Calculated properties

* n = 2 Ruddlesden–Popper Ba3Hf2S7(001) surface, S-terminated, with Ba beneath, from the bulk band edges: r2SCAN+rVV10 EA 3.37 eV